Compound, Space group, Theory, ΔE_f [eV atom⁻¹]
Nb8Mo7SbO32, "Fmmm, No. 69", r²SCAN+U, -2.52
half-Heusler ZrNiSn, "F-43m, No. 216", r²SCAN, -0.75